Simulation summary

- Co15 Ge16 Mg16 Pb1 [I-42m]: r2SCAN G 47 GPa, Young modulus 119 GPa
- Ga1 N1 O1 Zn1 [Pca21]: r²SCAN+rVV10 G 72 GPa, Young modulus 190 GPa